With rev-vdW-DF2//r2SCAN+rVV10, we obtain for the reaction Mg-O-H* + Ti(OMe)4 → Mg-O-Ti(OMe)3* + MeOH (next cycle's ligand exchange; following O-H* + MgCp2 → O-Mg(C5H5)* + CpH and then O-Mg(C5H5)* + H2O → O-Mg(OH)* + CpH; the grafted Mg is bonded to two O and one OH of the surface) on α-cristobalite SiO₂(101) at a hydroxyl coverage of 4.9 nm⁻² (one OH per silanol Si) (1.63 nm² supercell) (remark: not checked against measurements; the starting surface has a lower form) a binding energy of the reactant to the surface (negative if bound) of -1.87 eV, a reaction energy from separated reactants to separated products of -0.74 eV, a ΔE_rxn from separated reactants to products still adsorbed on the surface of -1.54 eV and an energy required to desorb the gaseous product of 0.79 eV.